Computed values

DFT (r2SCAN) gives a neutral C vacancy in ScAlCO [P63mc] (32-atom cell) (remark: doubtful) a net spin moment of the cell of 0.256 μB and a largest spin moment on one atom of 0.048 μB.
DFT-PBE predicts that neutral V_N (site 2 of 4) in Al5N6Sc [R3, no. 146] (24-atom supercell) has a net spin moment of the cell of 0.920 μB and a largest spin moment on one atom of 0.150 μB.
DFT (LDA) gives Sc_Hf (site 2 of 2) in ordered Hf0.75Zr0.25O2 [P-42m, no. 111] (1-in-6 replacement) (remark: doubtful) a net spin moment of the cell of 0.000 μB and a largest spin moment on one atom of 0.000 μB.
DFT-PBE gives O_P in As2In6P3Sb [P31m, no. 157] (1-in-9 replacement) (remark: doubtful) a net spin moment of the cell of 0.000 μB and a largest spin moment on one atom of 0.000 μB.
DFT (r2SCAN) predicts that Sb_S (site 2 of 4) in ordered W0.75Mo0.25S2 [P-6m2, no. 187] (1-in-24 replacement) (remark: doubtful: the moment doesn't fit the electron count, so bands are partly filled on this k-mesh) has a net spin moment of the cell of 0.825 μB and a largest spin moment on one atom of 0.127 μB.
r²SCAN+D3(BJ)-ATM gives H_O (4-fold site) in ordered Hf0.25Ti0.25Zr0.5O2 [Fmm2, no. 42] (1-in-16 replacement) a net spin moment of the cell of 1 μB.
AM05 gives Hg_In (site 2 of 2) in AlGaIn2N6Sc2 [Pmm2, no. 25] (1-in-4 replacement) (remark: doubtful) a net spin moment of the cell of 0.338 μB and a largest spin moment on one atom of 0.045 μB.
DFT-PBE predicts that Li_Cd (site 1 of 2) in ordered Mg0.25Cd0.5Zn0.25O [P3m1, no. 156] (1-in-8 replacement) (remark: doubtful: the moment doesn't fit the electron count, so bands are partly filled on this k-mesh) has a net spin moment of the cell of 0.556 μB and a largest spin moment on one atom of 0.092 μB.
vdW-DF-C09 predicts that Li_Mg in magnesium metasilicate (MgSiO3) [P-1, no. 2] (1-in-6 replacement) has a net spin moment of the cell of 0.995 μB and a largest spin moment on one atom of 0.181 μB.
DFT-PBE predicts that neutral V_Zr (site 3 of 3) in ordered Hf0.25Zr0.75O2 [P1, no. 1] (36-atom supercell) has a net spin moment of the cell of 4 μB and a largest spin moment on one atom of 0.671 μB.
r²SCAN+rVV10 predicts that neutral Br_i in rhombohedral chromium(III) bromide (32-atom supercell) has a net spin moment of the cell of 23 μB and a largest spin moment on one atom of 3.046 μB.
DFT (LDA) gives neutral V_Na (next to 4 Bi and 4 Na) in trisodium bismuthide (Na3Bi) [Fm-3m, no. 225] (32-atom supercell) (remark: doubtful) a net spin moment of the cell of 0.000 μB and a largest spin moment on one atom of 0.000 μB.
mBJ gives Sb substituting for Zr (site 2 of 2) in Zr3SiO8 [Cmmm] (1 in 6) (remark: doubtful) a net spin moment of the cell of 0.333 μB and a largest spin moment on one atom of 0.093 μB.
DFT-PBEsol gives Sb_Se in CdMnSeTe [Cm, no. 8] (1-in-8 replacement) a net spin moment of the cell of 1 μB and a largest spin moment on one atom of 3.957 μB.
DFT (r2SCAN) predicts that P_Sn in ordered Sn0.25Si0.75C [P-43m, no. 215] (1-in-4 replacement) (remark: doubtful) has a net spin moment of the cell of 0.399 μB and a largest spin moment on one atom of 0.014 μB.
DFT-PBEsol gives Ga_Si (site 2 of 2) in alpha-trisilicon tetranitride (1-in-12 replacement) (remark: doubtful) a net spin moment of the cell of 0.498 μB and a largest spin moment on one atom of 0.080 μB.
DFT-PBE gives neutral F_i in magnesium difluoride (MgF2) [Imma, no. 74] (24-atom supercell) a net spin moment of the cell of 1 μB and a largest spin moment on one atom of 0.449 μB.
PBE+D3(BJ) predicts that Cd_Au in AuO2Rb3 [R-3c, no. 167] (1-in-4 replacement) (remark: doubtful: the moment doesn't fit the electron count, so bands are partly filled on this k-mesh) has a net spin moment of the cell of 0.556 μB and a largest spin moment on one atom of 0.143 μB.
DFT (r2SCAN) predicts that neutral V_In (site 3 of 3) in ordered In0.75Al0.25N [P3m1, no. 156] (32-atom supercell) has a net spin moment of the cell of 3 μB and a largest spin moment on one atom of 0.657 μB.
DFT (r2SCAN) predicts that neutral V_As in As2CaMg2 [P-3m1, no. 164] (30-atom supercell) (remark: doubtful) has a net spin moment of the cell of 0.333 μB and a largest spin moment on one atom of 0.012 μB.
DFT (LDA) predicts that Pb substituting for Al in AlVC2 [P63mc] (1 in 8) (remark: doubtful) has a net spin moment of the cell of 0.494 μB and a largest spin moment on one atom of 0.075 μB.
DFT-PBE predicts that a neutral Na vacancy in Na2PtC2 [P-3m1] (30-atom cell) has a net spin moment of the cell of 0.987 μB and a largest spin moment on one atom of 0.106 μB.
DFT-PBEsol gives In substituting for Co in CoF2 [P42/mnm] (1 in 8) (remark: doubtful: the moment doesn't fit the electron count, so bands are partly filled on this k-mesh) a net spin moment of the cell of 2.707 μB and a largest spin moment on one atom of 2.493 μB.
DFT (r2SCAN) gives neutral V_Zn in ordered Mg0.5Cd0.25Zn0.25O [Cm, no. 8] (32-atom supercell) a net spin moment of the cell of 2 μB and a largest spin moment on one atom of 0.451 μB.
revPBE+D3(BJ) gives neutral Bi_Te (site 4 of 4) in a sheet of Bi2InS2SbTe4 (20-atom supercell) (remark: doubtful) a net spin moment of the cell of 0.362 μB and a largest spin moment on one atom of 0.072 μB.
DFT (r2SCAN) gives N_O (site 2 of 4) in ordered Mg0.5Cd0.5SO4 [Amm2, no. 38] (doped with 12.5% nitrogen) a net spin moment of the cell of 1 μB.
DFT-PBEsol predicts that Sb substituting for Si in SiO2 [P6322] (8.33% Sb) has a net spin moment of the cell of 1 μB and a largest spin moment on one atom of 0.150 μB.
DFT (LDA) gives Se_N in ordered Ga0.25Al0.75N [P-43m, no. 215] (1-in-16 replacement) (remark: doubtful) a net spin moment of the cell of 0.000 μB and a largest spin moment on one atom of 0.000 μB.
DFT (r2SCAN) gives Sn_Al in Al2LaO6Y [R32, no. 155] (1-in-8 replacement) a net spin moment of the cell of 1 μB and a largest spin moment on one atom of 0.139 μB.
DFT-PBEsol gives neutral H_i in WZ aluminium arsenide (36-atom supercell) (remark: doubtful) a net spin moment of the cell of 0.227 μB and a largest spin moment on one atom of 0.012 μB.
DFT-PBEsol predicts that a neutral Ca vacancy in CaSO4 [Pmn21] (24-atom cell) has a net spin moment of the cell of 2 μB and a largest spin moment on one atom of 0.242 μB.
r²SCAN+rVV10 predicts that C substituting for N (next to 2 Ge) in NaLiGe2Si2N6 [Cm] (16.7% C) has a net spin moment of the cell of 1 μB and a largest spin moment on one atom of 0.394 μB.